hybrid DFT (HSE06) predicts that an arsenic atom occupying a sulfur lattice site (site 1 of 5) in 15R-ZnS (1/15 substitution) (remark: doubtful: it includes the strain energy of another functional's geometry) has a ΔE_sub of 3.0 eV.